DFT results

| crystal | symmetry | method | result |
|---|---|---|---|
| monoclinic Hg3CrO2F6 | No. 12 | r2SCAN+U+rVV10 | energy above the convex hull 44 meV per atom; mass per unit volume 7.39 g/cm^3; E_form (SOC) -1.718 eV/atom |
| CaHf(BO3)2 | R-3 | r2SCAN shifted to the HSE06 gap | refractive index at 589 nm (E ⊥ c) 1.80; refractive index nc at 589 nm 1.73 |
| hexagonal Cs2HgF6 | No. 186 | r2SCAN | Cs 5p electron count per atom (filled states) 6.0; Cs 5p-band center vs. VBM (occupied states) -4.57 eV; Hg 5d electron count per atom (filled states) 9.3; Hg 5d-band center vs. VBM (occupied states) -5.53 eV; F 2p electron count per atom (filled states) 5.6; F 2p-band center vs. VBM (occupied states) -1.67 eV |
| Fr2Li3Br5 | C2/m | r2SCAN+rVV10 | hole effective mass along [001] 0.83 mₑ; mh* (∥ b) 5.4 mₑ; mh* normal to the bc plane 7.0 mₑ |
| monoclinic Sr3IrGa3 | No. 12 | r2SCAN | Ir 5d electron count per atom (filled states) 8.3; occupied Ir 5d band center relative to the Fermi level -2.35 eV; Ga 4s electron count per atom (filled states) 1.4; occupied Ga 4s band center relative to the Fermi level -6.08 eV; Ga 4p electron count per atom (filled states) 2.6; occupied Ga 4p band center relative to the Fermi level -1.88 eV |
| tetragonal Zr2FePtBi2 | No. 122 | r2SCAN | calculated lowest direct bandgap including spin-orbit interaction 1.00 eV |
| rhombohedral Mg2IrCu3 | No. 166 | r2SCAN | intensity reflection coefficient at 450 nm 62 %; intensity reflection coefficient at 550 nm 62 %; intensity reflection coefficient at 633 nm 61 %; intensity reflection coefficient at 650 nm 60 % |
| triclinic C5H9Al3FN2O12P3 | No. 2 | r2SCAN+rVV10 | E_form -1.6 eV/atom |